With rSCAN, we obtain for orthorhombic Cu₂CdGeSe₂S₂ (space group Fmm2, #42) (1 + 1 superlattice) a theoretical E_gap of 0.48 eV.
With PET-OMat-S (machine-learned potential), we obtain for Ta2Nb2Mn3Fe (space group Pmm2) (2 + 2 superlattice) a Debye temperature ΘD from the average sound velocity of 386.2 K.
Calculations on tetragonal Nb₂Fe (space group I4/mmm, #139) with PBEsol yield an electronic DOS in a window of about ±0.4 eV centered on the Fermi energy of 0.941 states/eV per atom, a degree of spin polarisation around EF of 27.65 %, a maximum site-projected spin moment of 1.089 μ_B, a magneto-crystalline anisotropy energy per atom (positive values indicate an easy axis) of 0.004 meV/atom, a MAE density (easy axis if positive) of 0.043 MJ/m³ and a mL (most magnetic element) of 0.026 μ_B.
With SevenNet-l3i5 (machine-learned potential), we obtain for monoclinic Ge₄N₄SO (space group Cm, #8) a cell volume per atom of 15.0 Å^3/atom.
Calculations on tetragonal TiNbMoRu₄Ag (space group P4/mmm, #123) (1 + 1 superlattice) with r2SCAN yield an electronic DOS in a window of about ±0.4 eV centered on the Fermi energy of 0.497 states/eV per atom.
With PET-MAD-S 1.6 (machine-learned potential), we obtain for tetragonal YIrAs (space group I4₁md, #109) an incompressibility of 135 GPa.
With r2SCAN, we obtain for orthorhombic ordered Hf₁.₅Ti₁.₅Au (space group Pmmm, #47) (1 + 1 superlattice) a cell volume per atom of 18.9 Å^3/atom.
Calculations on tetragonal Fe₃Ir₄Cu (space group P4/mmm, #123) with PBEsol (remark: not the ground state) yield an electronic DOS in a window of about ±0.4 eV centered on the Fermi energy of 1.147 states/eV per atom, a degree of spin polarisation around EF of -9.28 % and a maximum site-projected spin moment of 2.476 μ_B.
With PBEsol+D3, we obtain for monoclinic Sr₄BiSbBr₂ (space group P2₁/m, #11) (2 + 2 superlattice) a cell volume per atom of 34.7 Å^3/atom.
Calculations on monoclinic Ba₃STeSe (space group P2/c, #13) (2 + 2 superlattice) with PBEsol (remark: doubtful) yield a me* of 0.38 m_0.
Calculations on a freestanding sheet of FeCl₂ (two layers, turned 180°, Cl over Cl) with LDA yield an electronic DOS in a window of about ±0.2 eV centered on the Fermi energy of 0.870 states/eV per atom, a degree of spin polarisation around EF of -100 % and a maximum site-projected spin moment of 3.484 μ_B.
Calculations on Rb2SrCaAs2 (space group P-4m2) with PET-OMat-S (machine-learned potential) yield a single-crystal elastic constant C44 of 5.29 GPa, a νH of 0.292, a longitudinal wave speed cL in a polycrystal of 3.090 km/s, a transverse elastic wave velocity in the polycrystal of 1.673 km/s and a Debye temperature ΘD from the average sound velocity of 165.1 K.
With PBEsol, we obtain for orthorhombic LaZrMn₄ (space group Pmma, #51) (2 + 2 superlattice) an average distance from La to its 16 nearest neighbors of 3.037 Å.
With r2SCAN, we obtain for hexagonal SrAgAu₄ (space group P6̄m2, #187) an electronic DOS in a window of about ±0.4 eV centered on the Fermi energy of 0.344 states/eV per atom.
Calculations on triclinic Rh₂SnSiS₂ (space group P1̄, #2) (4 + 4 superlattice) with MACE-MPA-0 (machine-learned potential) yield a cell volume per atom of 17.6 Å^3/atom.
With PBEsol, we obtain for tetragonal OsCoSn₄ (space group I422, #97) an electronic DOS in a window of about ±0.4 eV centered on the Fermi energy of 0.677 states/eV per atom.
With r2SCAN+rVV10, we obtain for a freestanding sheet of Ta₂CSeTe (two layers, parallel, Te over C) (remark: doubtful) a vacuum work function of 5.13 eV.
With r2SCAN, we obtain for A15 Nb₃Sn an electronic DOS in a window of about ±0.4 eV centered on the Fermi energy of 1.125 states/eV per atom.
Calculations on hexagonal Zr₂PdAuGa₂ (space group P6̄m2, #187) (1 + 1 superlattice) with r2SCAN yield a heat of formation of -0.70 eV atom⁻¹.
Calculations on orthorhombic MnV₂Mo (space group Immm, #71) with PET-OMat-S (machine-learned potential) yield a heat of formation of -0.12 eV atom⁻¹.
Calculations on monoclinic Lu₂NiIrAl₄ (space group C2/m, #12) (2 + 2 superlattice) with PBEsol yield an electronic DOS in a window of about ±0.4 eV centered on the Fermi energy of 0.493 states/eV per atom.
With PBEsol, we obtain for monoclinic CsKCAs₂ (space group C2/m, #12) (2 + 2 superlattice) a theoretical E_gap of 1.20 eV.
With r2SCAN, we obtain for tetragonal Ta₄MoWFe₂ (space group P4/mmm, #123) (2 + 2 superlattice) (remark: doubtful: differences from other cells or methods may come from unequal k-meshes, smearings or other settings) a magnetic moment per atom of 0.26 μ_B/atom.
Calculations on tetragonal Ti₂Co₄CuRh (space group P4/mmm, #123) (1 + 1 superlattice) with MACE-MPA-0 (machine-learned potential) yield a heat of formation of -0.31 eV atom⁻¹.
With MS2, we obtain for cubic VRu₂Zn (space group Fm3̄m, #225) an electronic DOS in a window of about ±0.4 eV centered on the Fermi energy of 0.788 states/eV per atom.
With BLYP, we obtain for gamma-TiAl a cell volume per atom of 16.7 Å^3/atom.
Calculations on orthorhombic BaPdRuSiGe (space group C222, #21) (1 + 1 superlattice) with r2SCAN yield a spectral reflectance at 589 nm of 44.67 %, a refractive index at a wavelength of 589 nm of 2.763, an imaginary part of the refractive index at 589 nm of 2.412, a refractive index at a wavelength of 193 nm of 1.735 and an imaginary part of the refractive index at 193 nm of 1.531.
With HISS, we obtain for trigonal TaPtSe₃Te (space group P3m1, #156) a theoretical E_gap of 0.00 eV.
Calculations on trigonal LaZrCo₂Ge₂ (space group P3̄m1, #164) with PBEsol+DMFT yield a maximum long-time d-shell magnetic moment in the paramagnetic phase of 0.226 μ_B, a maximum instantaneous local moment of a d shell of 1.448 μ_B and a quasiparticle mass enhancement of 1.314.
Calculations on trigonal In₄Bi (space group P3̄m1, #164) with HSE06 (remark: doubtful: it includes the strain energy of another functional's geometry) yield a heat of formation of 0.04 eV atom⁻¹.
With vdW-DF-C09, we obtain for monoclinic HfZrTi₂Te₈ (space group P2/m, #10) (1 + 1 superlattice) a theoretical E_gap of 0.00 eV.
Calculations on tetragonal La₂FeRuAl₆ (space group P4/mmm, #123) (2 + 2 superlattice) with AM05 yield an electronic DOS in a window of about ±0.4 eV centered on the Fermi energy of 0.363 states/eV per atom.